Simulation summary

We ran r2SCAN+rVV10 on I4/mmm ZrAl3(001) on Pm-3m ScPt3(100) and found that its W_sep is 5.88 J/m², its shortest interfacial contact distance is 2.52 Å and its interfacial contact potential is -1.01 eV.
When the cubic ZnS(100)/tetragonal AlInAs₂(001) [zincblende (100)] heterojunction is calculated with r2SCAN+rVV10 with HSE06 band edges, the valence-band edge of ZnS above that of AlInAs₂ is -1.01 eV and the conduction-band edge of ZnS above that of AlInAs₂ is 1.00 eV.
We ran r2SCAN+rVV10 on monoclinic La₂Si₂O₇(001) on top of trigonal CaZn₂P₂(0001) and found that its W_sep is 0.79 J/m², its shortest interfacial contact distance is 1.98 Å and its interfacial dipole energy is -1.08 eV.
We ran r2SCAN with HSE06 band edges on YRh5 on AlGaN2(0001) (remark: this method failed its lab check) and found that its electron Schottky barrier is 2.20 eV and its hole Schottky barrier is 1.98 eV.